Calculated properties

| Crystal | Case | Functional | Remark | Configuration coordinate displacement ΔQ for the -1/-2 transition [amu^½ Å] | Largest atomic displacement between the -1 and -2 charge states [Å] |
|---|---|---|---|---|---|
| beta-Si₃N₄ | Hᵢ–Hᵢ pair, spin magnetic moments of 1 and 0 μB in charge states -1 and -2, respectively, metastable in charge state -2 | r2SCAN meta-GGA | one charge is never the lowest (negative U); the pair isn't bound at some charges | 2.60 | 0.27 |